Calculations on the (111) facet of L12 Fe3Ni [Pm-3m] (6.1 Å film) with revPBE yield a density of states within about 0.2 eV of the Fermi level of 1.088 states/eV per atom, a spin polarisation near the Fermi level of -59.87 % and a largest spin moment on one atom of 2.667 μB.
Calculations on the (010) surface of TiNbSi4 [Amm2] (5.3 Å film) with DFT-PBEsol yield a density of states within about 0.2 eV of the Fermi level of 0.662 states/eV per atom.
Calculations on As2MoNb [Imm2] with DFT-r2SCAN yield a density of states within about 0.2 eV of the Fermi level of 0.468 states/eV per atom and a mean Fermi velocity of 4.384 10⁵ m/s.
Calculations on the (010) surface of MoP2 [Cmc21] (16.7 Å film) with DFT-PBEsol yield a density of states within about 0.2 eV of the Fermi level of 0.241 states/eV per atom.